DFT results

* 3C-SiC in F-43m, interstitial Ni, neutral: r2SCAN onsite force constant Φ_ii of the nickel atom along any direction 13.9 eV/Å²
* zinc-blende GeSi, point defect Ni_i, ordered structure, neutral charge state: r2SCAN (remark: rough, as an atom is too loosely held to be harmonic) minimum principal value of the onsite force-constant tensor Φ_ii of the nickel atom 1.2 eV/Å², intermediate principal value of the onsite force-constant tensor Φ_ii of the nickel atom 6.9 eV/Å², on-site force constant of Ni along the stiffest direction 6.9 eV/Å²
* MgO in Fm-3m, Ni on Mg's site, charge +2: HSE06 onsite force constant Φ_ii of the nickel atom along any direction 32.5 eV/Å²